Simulation summary

When the initial uptake of bis(ethylcyclopentadienyl)ruthenium after the inhibitor (dimethylamino)trimethylsilane (100 Pa; a layer with a one-molecule gap in each cell wherever it stays, which leaves SiOCH with none) on Ru(0001), with a full layer of H in fcc hollows versus methylated amorphous SiO2 (a model of SiOCH), with 2.8 Si-CH3 and 1.4 OH per nm² (precursor at 10 Pa) is calculated with transition-state theory on optB88-vdW//r²SCAN+rVV10 (no better than guessing on published processes) (remark: r2SCAN+rVV10 missed its lab check on sticking probabilities; first steps on ideal surfaces, not a film's selectivity; one patch of a glass that a learned potential made; the limits are for a further step that takes 1 s or no time; the slab may have a lower form; this approach missed its lab check on selectivity; uptake on H-covered Ru may be too high; uptake on SiOCH may be too high), the lower limit of log10 of the uptake rate on H-covered Ru over that on SiOCH (150 °C) is 0.9 and the upper limit of log10 of the uptake rate on H-covered Ru over that on SiOCH (150 °C) is 4.6. We ran r2SCAN meta-GGA on H_{i}–N_{i} in baddeleyite-type HfO2 (spin state with total moment 0 μB for defect charge +2 and 1 μB for defect charge +1, metastable form of the defect at charge +2) (remark: one charge is never the lowest (negative U)) and found that its mass-weighted lattice relaxation ΔQ between the +2 and +1 charge states is 5.25 amu^½ Å and its largest atomic displacement between the +2 and +1 charge states is 0.64 Å. When C2H6/α-Al2O3(0001) (clean surface) (adsorbed without dissociation, 0.73/nm²) is calculated with r²SCAN+rVV10, the adsorption energy (negative if bound) is -0.52 eV. When tin-doped Hf0.5Zr0.5O2, orthorhombic, space group Pbcn (No. 60), 6.25% cation-site doping (stress-free, Hf15Zr15Sn2O64 SQS supercell, one configuration) is calculated with r²SCAN+rVV10 (remark: not checked against measurements), the shortest cell edge in the pseudocubic setting is 4.945 Å, the intermediate pseudocubic lattice parameter is 5.202 Å and the longest pseudocubic lattice constant is 5.686 Å. When the gas-phase dissociative ionization e⁻ + Mo(MeCp)(CO)(NO) → Mo(CO)(NO)⁺ + MeCp + 2 e⁻ is calculated with B2GP-PLYP-D3(BJ)//ωB97X-D3(BJ) (remark: not checked against measurements; the double hybrid and the other functionals disagree), the thermodynamic threshold energy at 0 K is 12.84 eV. We ran ωB97M-V/SMD//B3LYP-D4 on the aqueous cleavage of the Ge-N bond of Ge(OH)3-NHGeH3 (a cluster model of germanium oxynitride) by HF (3 extra explicit H2O, [etchant] = 1 M, associative pathway) (remark: this method missed its lab check) and found that its Gibbs free energy of the reactant complex relative to the separated reactants at 25 °C is 5.3 kJ/mol, its ΔG‡(TS1) vs. separated reactants (Ge–F formation, 25 °C) is 12.6 kJ/mol, its ΔG(INT) vs. separated reactants (adduct, 25 °C) is -34.0 kJ/mol, its ΔG‡(TS2) with respect to the separated reactants for Ge–N bond scission at 25 °C is 7.6 kJ/mol and its free energy of the product complex with respect to the isolated reactants at 25 °C is -40.4 kJ/mol. When tetragonal (P42/nmc) HfO2 with Y on 3.12% of the cation sites and Ta on 3.12% of the cation sites (stress-free, one quasi-random Hf30YTaO64 cell) is calculated with HSE06 hybrid DFT (remark: not checked against measurements; the tetragonal cell is distorted, and is tetragonal only on average), the computed bandgap energy (counting any defect levels) is 5.71 eV. When the ionization of the monoanion [CoF4(H2O)2]⁻ to the dianion [CoF4(OH)(H2O)]²⁻ and H⁺ in aqueous media is calculated with DLPNO-CCSD(T)/CBS//B3LYP-D4 plus ωB97M-V/SMD solvation with no outer waters and a literature proton hydration energy (remark: the same calculation in ωB97M-V/SMD missed its lab check; the method's mean absolute error on like measurements is 4.4 log units), the ionisation constant pKa at 25 °C is 12.8. When a lone nickel (Ni) atom on free-standing pristine monolayer 1H-WSe2, lattice stretched 4% in both in-plane directions is calculated with RPBE on r²SCAN+rVV10 geometries (remark: not checked against measurements), the through-sheet diffusion barrier from where the atom lands is 0.91 eV. We ran B2GP-PLYP-D3(BJ)//ωB97X-D3(BJ) on the gas-phase ion-pair formation e⁻ + Zr(NEtMe)3 → Zr(NEtMe)2⁺ (rearranged) + NEtMe⁻ + e⁻ (remark: not checked against measurements) and found that its thermodynamic threshold energy at 0 K is 8.33 eV. We ran HSE06-D3(BJ)//r²SCAN+rVV10 on the reaction O-AlMe2* + H2O + H2O → O-AlMe(OH)* + CH4 + H2O (co-reactant's ligand exchange; following O-H* + AlMe3 → O-AlMe2* + CH4; the grafted Al is bonded to one O and one OH of the surface) on α-cristobalite SiO2(101) with 4.9 Q3 silanols (single Si-OH) per nm² (surface supercell of 1.63 nm²) (remark: r2SCAN+rVV10 missed its lab check on barriers; other bonds change too) and found that its ΔE‡ (from the adsorbed state) is 0.61 eV. When the gas-phase dissociation SnH2Br2 → SnH2Br + Br is calculated with B2GP-PLYP-D3(BJ)//ωB97X-D3(BJ) (remark: not checked against measurements), the BDE(0 K) is 3.31 eV.